Simulation summary

With optB88-vdW//rev-vdW-DF2, we obtain for the surface reaction Ta(CH3)3Cl2* + Al* ⟶ Ta(CH3)3Cl* + AlCl* over Al-terminated Al3Ta(110) with 17.2 nm⁻² of preadsorbed Al (surface cell area 1.4 nm²) (remark: the same calculation in rev-vdW-DF2 missed its lab check on clean surfaces' barriers; a lower path, on which other bonds change too, may exist) an activation energy relative to the separately adsorbed reactants of 0.59 eV.